Computed values

rev-vdW-DF2 run on MoVS4 in P-6m2, +1% (0001) biaxial strain finished: net spin moment = 0.13 Bohr magnetons per atom